r2SCAN+rVV10 run on RbHgAs (P63/mmc) finished: formation enthalpy = -0.4 eV per atom